When the reaction BuSH → SBu* + H* (by S-H scission; BuSH = butanethiol) on bare a-HfO2 (1.19 nm² slab cell, gas phase at 10 Pa) is calculated with transition-state theory on r²SCAN+rVV10 (remark: this method missed its lab check on sticking probabilities; no saddle was found; one patch of a glass that a learned potential made; the product can fall back, so it assumes a further step that takes 1 s), the log10 of the net turnover frequency in s⁻¹ at 150 °C, neglecting competing reactions is 4.4, the log10 of the net turnover frequency in s⁻¹ at 250 °C, neglecting competing reactions is 4.4, the log10 of the net turnover frequency in s⁻¹ at 350 °C, neglecting competing reactions is 3.5 and the log10 of the net turnover frequency in s⁻¹ at 450 °C, neglecting competing reactions is 1.1.
We ran ωB97M-V/SMD//B3LYP-D4 on the cleavage of the Si–Cl bond by water, assisted by H3PO4, in the Si(SiH3)3–Cl cluster model of halogen-etched silicon in aqueous solution (3 extra explicit H2O, [etchant] = 1 M, associative pathway) (remark: this method missed its lab check) and found that its reactant-complex free energy at 25 °C, referenced to the free reactants is 30.8 kJ/mol, its free energy of the Si–O bond-forming transition state TS1 relative to the isolated reactants at 25 °C is 35.8 kJ/mol, its ΔG of the adduct intermediate with respect to the separate reactants at 25 °C is 34.2 kJ/mol, its free-energy change from the separated reactants to the second transition state (Si–Cl bond scission accompanied by hydrogen transfer) at 25 °C is 35.3 kJ/mol and its Gibbs free energy change from the separated reactants to the product complex at 25 °C is 9.3 kJ/mol.
We ran binary-encounter-Bethe (BEB) theory on Hartree-Fock orbitals with an ωB97M-V threshold on gaseous MoCl3(NCMe) (name: (acetonitrile)trichloromolybdenum) (remark: not checked against measurements; Hartree-Fock's electronic state may differ from DFT's) and found that its electron-impact TICS at 8 eV is 0.00482 Å², its electron-impact TICS at 10 eV is 0.196 Å², its electron-impact TICS at 12 eV is 0.646 Å², its electron-impact TICS at 15 eV is 3.01 Å², its electron-impact TICS at 20 eV is 7.52 Å² and its electron-impact TICS at 30 eV is 13.7 Å².
We ran transition-state theory on ωB97M-V//PBE0-D3(BJ) on the gas-phase reaction Ga(NMe2)3 + H2O → Ga(NMe2)2(OH) + HNMe2 (remark: not checked against measurements; the reactants first form a complex; the barrier from the reactants' complex may be much higher) and found that its log10 of the reaction frequency per molecule (s⁻¹) in 100 Pa of co-reactant at 200 °C is 4.3, its log10 of the reaction frequency per molecule (s⁻¹) in 100 Pa of co-reactant at 300 °C is 4.0 and its log10 of the reaction frequency per molecule (s⁻¹) in 100 Pa of co-reactant at 400 °C is 3.8.
We ran vdW-DF2 on trimethylaluminum (TMA) adsorbed on clean Ru(0001) (molecularly adsorbed at 0.99 per nm²) (remark: the same calculation in r2SCAN+rVV10 missed its lab check; counts from the monomer, though the vapour can be largely dimers; at best metastable, as a reacted form is lower in r2SCAN+rVV10) and found that its E_ads (negative for stable adsorption) is -0.90 eV.
When the gas-phase dissociative ionization e⁻ + IrCl2Br2 → IrCl2Br + Br⁺ + 2 e⁻ is calculated with r²SCAN-D4//ωB97X-D3(BJ) (remark: not checked against measurements; a ground state's spin is unsure), the minimum energy thermochemically required for the reaction at 0 K is 13.77 eV.
We ran HSE06 on r²SCAN+rVV10 geometries on beryllium-doped TiO2 anatase with interstitial hydrogen (1 Be in place of Ti and 2 H_int in 16 formula units) (stress-free, lowest-energy arrangement identified) (remark: the same calculation in r2SCAN+rVV10 missed its lab check; the rutile cell is partly reconstructed; the rutile cell can't hold a distortion that may lower it; these methods wrongly put other TiO2 phases below rutile) and found that its energy with the rutile phase taken as zero is -50.0 meV per formula unit.
When the gas-phase dissociative electron attachment e⁻ + POI2 → PI2⁻ + O is calculated with PBE0-D3(BJ)//ωB97X-D3(BJ) (remark: not checked against measurements), the minimum energy thermochemically required for the reaction at 0 K is 2.85 eV.